HSE06 on r²SCAN geometries run on amorphous InGaZnO4, O atom (bonded to 2 Ga and 1 Zn; 3.47 Å from the defect) at interstitial H (charge -1; as H on metal; nearest metals Zn at 1.7 Å, Ga at 1.7 Å, Ga at 3.1 Å, In at 3.4 Å and In at 3.4 Å) (remark: such values missed their lab check; a learned potential made the glass; usually not the lowest form at this charge; includes a lasting rearrangement of the glass) finished: ¹⁷O quadrupole coupling C_Q (eQV_zz/h) = 4.96 MHz